monoclinic MoW3Rh8 (space group Cm) by BEEF-vdW (remark: doubtful: it includes the strain energy of another functional's geometry) => MoRh2–WRh2 mixing energy (Cmcm endmembers as reference) -0.088 meV/atom
SiGe (space group P-4m2), neutral Si vacancy (site 1 of 2), 64-atom cell by GFN1-xTB (tight binding) => computed HOMO-LUMO energy gap ΔE_HL 0.000 eV
NiSn2 (space group Fm-3m), neutral Sn-on-Ni antisite, 24-atom cell, Sn-rich by SevenNet-l3i5 (machine-learned potential) => E_form 1.5 eV
tetragonal V8Cr (100) surface (space group I4/mmm), 8.8 Å film by GGA-PBEsol => E_vac − E_F 3.9 eV
trigonal Zr2N2Te (space group P-3m1), neutral Te(Zr) center, 30-atom cell by r²SCAN => average outward displacement of the defect's nearest neighbors 0.018 Å, largest displacement of a host atom 0.060 Å
hexagonal ScV2B6 (space group P6/mmm), Mn(V) center, 1 in 12 by GGA-PBEsol => ΔE_sub 1.7 eV
orthorhombic La8Sb2Se5S (space group Fmmm), close pair by HSE => density of states N(E) averaged over approximately E_F ± 0.4 eV 0.455 states/eV per atom
tetragonal BaInP (space group P4/nmm), neutral V(In) center, 24-atom cell by r²SCAN (remark: doubtful: the average over energy may be far from the value at the Fermi level itself, and can even change the other way) => density of states N(E) averaged over approximately E_F ± 0.4 eV 0.442 states/eV per atom
tetragonal HfTiZnGa (100) surface (space group I-4m2), 6.2 Å film by DFT-LDA (remark: doubtful: it includes the strain energy of another functional's geometry) => γ_surf 2.0 J m-2
β-silver gallium oxide (010) surface, 14.2 Å film by r2SCAN+rVV10+SOC => electron affinity 5.4 eV
monoclinic Zn3Mo2O9 (space group P21/m), Ti(Zn) center (site 2 of 3), 1 in 6 by DD-RSH-CAM => computed largest energy gap near the Fermi level 2.216 eV, computed HOMO-LUMO energy gap ΔE_HL 1.727 eV, total spin moment per cell 2 μ_B, largest local spin magnetic moment μ_spin 0.725 μ_B
ZrTiTe2Se2 (space group P2/m) by r2SCAN+rVV10 (remark: doubtful: it includes the strain energy of another functional's geometry) => E_f -1.2 eV/atom